{"formula": "monoclinic MgB₁₂H₉", "sg": "Cm", "xc": "HSE06 hybrid DFT", "calculated least direct gap [eV]": 3.65}
{"formula": "orthorhombic MgAlNbWN₄ (210)", "sg": "Pbcm", "xc": "r2SCAN meta-GGA", "work function [eV]": 3.55}
{"formula": "trigonal Al₂VSe₄", "sg": "P3̄m1", "case": "double counting: following, bands: r2scan, kelvin: 600", "xc": "r2SCAN+DMFT at 600 K, paramagnetic", "gap of the paramagnet by DMFT [eV]": 2.0, "paramagnet's largest lasting local moment along one axis by DMFT [μB]": 2.97, "largest instantaneous local moment along one axis by DMFT [μB]": 3.09}
{"formula": "cubic CoNi₇", "sg": "Fm3̄m", "xc": "r2SCAN meta-GGA", "gain of a spin spiral over the lowest collinear order [meV per magnetic atom]": 0.0, "share of a twist's cost that competing couplings take away [%]": 5, "angle from collinear of the spiral's nearest spins that turn [°]": 0.00, "twist of the spin spiral [° per nm]": 0}
{"formula": "Ba2Ti2Te5", "sg": "Pm", "xc": "r2SCAN meta-GGA", "formation energy [eV per atom]": -1.34}
{"formula": "FeZrF7", "sg": "Immm", "xc": "PET-OMat, harmonic, on a structure that the potential relaxed and DFT didn't", "lowest optical phonon at Γ (negative if imaginary) by a learned potential [cm⁻¹]": 70, "highest phonon at Γ without the LO shift by a learned potential [cm⁻¹]": 616, "lowest phonon among the waves that double the cell (negative if imaginary) by a learned potential [cm⁻¹]": 46, "most imaginary phonon (negative, or 0 if there is none) by a learned potential [cm⁻¹]": 0, "top of the phonon spectrum by a learned potential [cm⁻¹]": 639, "mean phonon frequency by a learned potential [cm⁻¹]": 286}
{"formula": "tetragonal YFe₈Al₄", "sg": "I4/mmm", "xc": "r2SCAN meta-GGA", "density [g/cm³]": 5.88, "energy above competing phases [meV/atom]": 77, "cohesive energy [eV/atom]": 4.47, "states at Fermi level [per eV per atom]": 0.60}
{"formula": "FeAu2", "sg": "I4/mmm", "xc": "r2SCAN meta-GGA", "density [g/cm³]": 15.59, "energy above competing phases [meV/atom]": 51, "cohesive energy [eV/atom]": 3.79, "states at Fermi level [per eV per atom]": 0.57}
{"formula": "monoclinic Bi₂ZnZrO₆", "sg": "P2₁/c", "xc": "r2SCAN+rVV10", "volume [Å³ per atom]": 13.0}
{"formula": "rhombohedral Rb₆Sr₆Lu₆Ag₂SnTe₇O₄₂", "sg": "R3̄", "xc": "r2SCAN meta-GGA", "magnetic moment [μB per atom]": 0.00}
{"formula": "tetragonal Sc₂Bi", "sg": "P4/nmm", "xc": "r2SCAN+rVV10", "volume [Å³ per atom]": 24.2}
{"formula": "rhombohedral PbMnZrO₅", "sg": "R32", "xc": "r2SCAN+U+rVV10", "remark": "the magnetic order is undecided", "largest atomic moment [μB]": 2.64, "magnetisation [T]": 0.00, "lead of parallel spins over the best other order [meV per magnetic atom]": -1}
{"formula": "tetragonal SiB₁₀P₁₀", "sg": "I4₁md", "xc": "r2SCAN meta-GGA", "bulk modulus [GPa]": 164}
{"formula": "orthorhombic Nb₂Fe", "sg": "Pmmm", "case": "double counting: fixed, bands: pbesol, kelvin: 600", "xc": "PBEsol+DMFT at 600 K with a fixed double counting, paramagnetic", "paramagnet's gap by DMFT [eV]": 0.0, "mass enhancement by DMFT": 1.79, "electronic heat capacity coefficient γ by DMFT, per formula unit [mJ/(mol K²)]": 16.0, "paramagnet's largest lasting local moment along one axis by DMFT [μB]": 0.90, "largest instantaneous local moment along one axis by DMFT [μB]": 1.96}
{"formula": "Co2(CN2)N", "sg": "P-4m2", "case": "(101) surface", "xc": "r2SCAN meta-GGA", "surface energy [J/m²]": 0.92}
{"formula": "monoclinic BaCo₂NbN₃", "sg": "P2₁/m", "xc": "r2SCAN meta-GGA", "density [g/cm³]": 6.60, "energy above competing phases [meV/atom]": 104, "cohesive energy [eV/atom]": 5.27, "states at Fermi level [per eV per atom]": 0.27}
{"formula": "monoclinic MgBe₂H₆", "sg": "C2/c", "xc": "r2SCANh", "formation energy [eV per atom]": -0.14}
{"formula": "tetragonal Fe₄Co₄C", "sg": "I4/mmm", "xc": "r2SCAN meta-GGA", "density [g/cm³]": 7.87, "energy above competing phases [meV/atom]": 242, "cohesive energy [eV/atom]": 4.97, "states at Fermi level [per eV per atom]": 0.74}
{"formula": "Fe2O(SO4)2·8H2O", "sg": "P-1", "xc": "r2SCAN+U", "formation energy [eV per atom]": -1.26}
{"formula": "TaCoB", "sg": "P-62m", "case": "no spin", "xc": "r2SCAN meta-GGA", "shear modulus [GPa]": 164, "Young's modulus [GPa]": 416}
{"formula": "monoclinic Ba₂V₂Se₅", "sg": "C2/m", "xc": "r2SCAN meta-GGA", "largest atomic moment [μB]": 1.81, "magnetisation [T]": 0.00, "lead of parallel spins over the best other order [meV per magnetic atom]": -15}
{"formula": "ullmannite-type IrSbSe", "sg": "P2₁3", "xc": "r2SCAN+rVV10", "magnetic moment [μB per atom]": 0.00}
{"formula": "orthorhombic Mn₂Ti₃N₅", "sg": "Immm", "xc": "r2SCAN meta-GGA", "magnetic moment [μB per atom]": 0.00}
{"formula": "monoclinic BaSrZrO₄", "sg": "C2/m", "xc": "r2SCAN meta-GGA", "density [g/cm³]": 5.55, "energy above competing phases [meV/atom]": 37, "cohesive energy [eV/atom]": 6.37}